| compound | space group | system | method | remark | result | experiment |
|---|---|---|---|---|---|---|
| Mo13Nb3 | Amm2 | - | hybrid DFT (HSE06) | - | theoretical bandgap 0.0 eV | - |
| HfSnO4 | Pmn21 | +1% uniaxial strain along [001] | DFT (r2SCAN) | - | cell volume per atom 12 A^3/atom | - |
| CdMg4S6Sn | P2/m | - | hybrid DFT (HSE06) | - | theoretical lowest direct bandgap 2.769 eV | - |
| Hg3Mg3Se5Te | P3m1 | - | DFT-PBEsol | - | compression modulus 47 GPa | - |
| SiGe3N4O2 | P1 | +4.5% biaxial strain in the (001) plane | GW (G₀W₀@HSE06) | - | theoretical lowest direct bandgap 5.317 eV | - |
| Sb4Se3 | R-3m | - | rSCAN | - | theoretical bandgap 0.0 eV | - |
| MnTe | P63/mmc | -2% biaxial strain in the (0001) plane | DFT-PBEsol | - | cell length a 3.910 Å; density 7.220 g/cm^3; mean nearest-neighbour distance 2.759 Å; minimum first-shell coordination distance d_min of Te 2.759 Å; longest Te–X distance (X = first-shell neighbor) 2.759 Å | unstrained MnTe (hexagonal, P63/mmc): a = 4.15, c = 6.71 Å, density 6.2 g/cm³ |
| Ta4WTe10 | R3m | - | rev-vdW-DF2 | - | density of states N(E) averaged over approximately EF ± 0.4 eV 0.588 states/eV per atom | - |
| Mg6CuGa2 | P-62m | - | HISS | - | cell volume per atom 19 A^3/atom | - |
| Al2AuCo2FeTi2 | P-4m2 | -1.5% equibiaxial strain in (001) | DFT-PBEsol | - | magnetic moment per atom 0.0 μ_B/atom | - |
| Fe2N3NaSr2 | C2/c | -1.5% strain applied along the [100] axis | PET-OMat-S (machine-learned potential) | - | cell volume per atom 16 A^3/atom | - |
| Al5RuTi | P4/mmm | -3% equibiaxial strain in (001) | DFT (r2SCAN) | - | density of states N(E) averaged over approximately EF ± 0.2 eV 0.342 states/eV per atom; strain energy per atom 21.23 meV/atom; average in-plane stress (tensile positive) -7.285 GPa | - |
| As2Se3 (arsenic selenide) | C2/m | 4.5 GPa | B3LYP | - | theoretical lowest direct bandgap 1.368 eV | As2Se3 (phase not stated) at ambient pressure: smallest direct gap 2.0 eV (single crystal, 300 K, optical absorption) |
| Ga2Pd3SnSr3 | Imm2 | - | SevenNet-l3i5 (machine-learned potential) | - | total energy with respect to the Amm2-ordered phase -1.923 meV/atom | - |
| Fe2Pb3Rh8SnZn2 | I4/mmm | +1.6% strain applied along the [001] axis | DFT (r2SCAN) | - | cell volume per atom 16 A^3/atom | - |
| C7H4Br2O | P2_1/m | - | r2SCAN+D3(BJ) | - | mh* (harmonic average over directions) 1.271 mₑ | - |
| GaSSe | P-1 | - | r2SCAN+D3(BJ) | - | compression modulus 33 GPa | - |
| Ca5SnTl4 | P4/mmm | - | DFT-PBEsol | - | density of states N(E) averaged over approximately EF ± 0.2 eV 0.511 states/eV per atom | - |
| Sc3CoPt2 | P4/mmm | +0.75% biaxial strain in the (001) plane | OFR2 | - | density of states N(E) averaged over approximately EF ± 0.2 eV 0.429 states/eV per atom | - |
| Fe7Co2 | P-3m1 | +1.5% biaxial strain in the (0001) plane | HSEsol | - | theoretical bandgap 0.0 eV | - |
| Ge3Sc4Si | Cm | - | DFT-PBEsol | without LO-TO splitting | highest Γ-point phonon frequency 342 cm-1 | - |
| YAlTa2O8 | P2 | - | DFT (r2SCAN) | - | mh* (harmonic average over directions) 1.960 mₑ; median of the energy distribution of optical transitions 9.169 eV | - |
| AsO6PbSbSr | F-43m | - | hybrid DFT (HSE06) | doubtful: two programs disagree under PBEsol | theoretical bandgap 1.4 eV | - |
| HgS4Zn3 | P3m1 | +2% (0001) biaxial strain, out-of-plane dimension fixed | GW (G₀W₀@r2SCAN) | - | theoretical lowest direct bandgap 1.857 eV | - |
| FeIn5Yb | P4/mmm | - | MACE-MPA-0 (machine-learned potential) | not the ground state | compression modulus 54 GPa | - |
| CdNaRbTe2 | P2/c | - | hybrid DFT (HSE06) | - | theoretical bandgap 2.3 eV | - |
| CaMnRuSi2 | I-4m2 | spins parallel | BEEF-vdW | - | density of states N(E) averaged over approximately EF ± 0.4 eV 0.501 states/eV per atom; spin polarization near EF -7.90 %; max. atomic spin moment ms 2.473 μ_B | - |
| InAl3SbAs3 | P3m1 | - | hybrid DFT (HSE06) | - | cell length a 4.164 Å; cell parameter along the c axis 13.71 Å; density 4.373 g/cm^3; mean nearest-neighbour distance 2.500 Å; minimum first-shell coordination distance d_min of In 2.595 Å; longest In–X distance (X = first-shell neighbor) 2.812 Å | - |
| Ag2GeLaSb | P4/nmm | - | DFT-PBEsol | - | cell volume per atom 22 A^3/atom | - |
| Rb3CoH6 | Fm-3m | +1.2% biaxial strain in the (111) plane | hybrid DFT (HSE06) | - | theoretical bandgap 4.4 eV | - |
| CoAgAl2 | Fm-3m | at 2.5 GPa | DFT (LDA) | - | density of states N(E) averaged over approximately EF ± 0.2 eV 0.566 states/eV per atom; mean Fermi speed 5.304 10⁵ m/s | - |
| ErSb2O4Cl | P4/mmm | - | DFT (r2SCAN) | - | heat of formation -2.1 eV per atom | - |